Computed values

Calculations on Sr8BiSb2AsBr4 (Pm) with DFT (LDA) (remark: doubtful: it includes the strain energy of another functional's geometry) yield an energy of mixing from Sr4SbAsBr2 and Sr4BiSbBr2 in the P21/m structure of 3.702 meV/atom.